Computed values

rock-salt YN was studied in PET-OMAD-S (machine-learned potential), where its B0 equals 157 GPa.